{"compound": "ScSeF", "space_group": "C2/m", "system": "+2.25% biaxial strain in the (001) plane", "method": "GW (G0W0@r2SCAN)", "calculated band gap [eV]": 3.41}
{"compound": "Bi1 Pd4 Sn1", "space_group": "F4̄3m", "method": "HISS", "calculated band gap [eV]": 0.00}